| compound | case | method | remark | core-level Hf 4f7/2 binding energy (from the vacuum level of the adsorbate-free surface, calibrated to one measured line) [eV] |
|---|---|---|---|---|
| a-HfO2 with F coverage of 6.7 nm⁻² | surface Hf atom (bonded to 3 O and 3 F, and to Br of the adsorbate; 2.7 Å below the adsorbate-free surface's top heavy atom) beside intact adsorbed HBr, 0.84 nm⁻² coverage | HSE06 ΔSCF on r2SCAN+rVV10 geometries | its lab check passed, but had no case like this; one small patch, and a learned potential made the glass; the surface is metastable, as it has a lower form; its calibration, in a metal, may not carry over; at best metastable, as a reacted form is lower; a bond of the surface opens; less sure for a transition metal in a compound | 22.61 |